First-principles data

SSe7V2W2 [P3m1], at the lattice parameters of Nb2W2SSe7 | DFT (PBE) | electronic density of states near the Fermi level (within about 0.4 eV) 0.227 states/eV per atom | spin polarisation in the vicinity of the Fermi level -22.49 % | maximum spin magnetic moment on a single atom 1.159 μB
Cu3TaAs2I2 [Imm2] | DFT (PBE) | electronic density of states near the Fermi level (within about 0.4 eV) 0.457 states/eV per atom
GaB5N3Sb3 [P-6m2] | RPBE | electronic density of states near the Fermi level (within about 0.4 eV) 0.212 states/eV per atom
Nb2S2SeTe [P3m1], P3m1 configuration, 8% heteroatomic pairs | optB86b-vdW | electronic density of states near the Fermi level (within about 0.4 eV) 0.703 states/eV per atom
Fe [I4/mmm] | DFT (PBE) | electronic density of states near the Fermi level (within about 0.4 eV) 1.284 states/eV per atom | maximum spin magnetic moment on a single atom 1.586 μB; vs measured: Fe (γ (fcc), Fm-3m): ordered moment 0.7 μB (for Fe, approximate, metastable γ-Fe at low temperature)
TaNbC2 [Ama2] | DFT (PBE) | electronic density of states near the Fermi level (within about 0.4 eV) 0.728 states/eV per atom
Pt2Re2Se7Te [Pm] | DFT (LDA) | electronic density of states near the Fermi level (within about 0.4 eV) 0.591 states/eV per atom
GaB5N3P3 [P3m1], at 4.5 GPa | r2SCAN+rVV10 | electronic density of states near the Fermi level (within about 0.4 eV) 0.094 states/eV per atom
Si3TiV4 [I4/mcm], +1.2% equibiaxial strain in (001) | DFT (r2SCAN) (remark: doubtful: the average over energy may be far from the value at the Fermi level itself, and can even change the other way) | electronic density of states near the Fermi level (within about 0.4 eV) 0.751 states/eV per atom
VReS2Se2 [P3m1], on the lattice of MoReS2Se2 | DFT (LDA) | electronic density of states near the Fermi level (within about 0.4 eV) 0.737 states/eV per atom | maximum spin magnetic moment on a single atom 0.000 μB
Ag4Cu5SbSn2 [Cm], -4.5% equibiaxial strain in (001) | DFT (PBEsol) | electronic density of states near the Fermi level (within about 0.4 eV) 0.298 states/eV per atom | strain energy 25.02 meV/atom | direction-averaged in-plane stress σ_ip (positive for tension) -5.413 GPa
La5Pb3 [P63/mcm] | RPBE | electronic density of states near the Fermi level (within about 0.4 eV) 1.091 states/eV per atom
N2TaW [Pmm2], Pmm2 configuration, 50% heteroatomic pairs | optB86b-vdW | electronic density of states near the Fermi level (within about 0.4 eV) 0.387 states/eV per atom
Ti3ZrNb2N6 [P3m1], at 8 GPa | WC | electronic density of states near the Fermi level (within about 0.4 eV) 0.414 states/eV per atom
C4Nb3Ta2Ti3 [P3m1], +3.6% equibiaxial strain in (0001), other strain components zero | DFT (PBEsol) | electronic density of states near the Fermi level (within about 0.4 eV) 0.778 states/eV per atom | strain energy 52.71 meV/atom | direction-averaged in-plane stress σ_ip (positive for tension) 15.95 GPa
Si5Sn7 [P3m1], at p = 1.5 GPa | DFT (PBEsol) | electronic density of states near the Fermi level (within about 0.4 eV) 0.202 states/eV per atom